DFT-PBEsol run on CoPd2Fe (P4/mmm) finished: DOS at E_F = 0.952 states/eV per atom, Fermi velocity averaged over the Fermi surface = 2.978 10⁵ m/s, spin polarisation in the vicinity of the Fermi level = -69.67 %, largest single-site spin moment (m_max) = 3.079 Bohr magnetons